r²SCAN+rVV10//rev-vdW-DF2 gives the 1:2:4 reaction of gaseous W(C$_{6}$H$_{6}$)$_{2}$, SiCl$_{4}$ and H$_{2}$ yielding one formula unit of solid WSi$_{2}$ plus 2 C$_{6}$H$_{6}$(g) and 8 HCl(g) (remark: this method missed its lab check, putting depositions too far uphill) a Gibbs reaction energy at 300 °C, all gases at 1 bar each of -0.04 eV.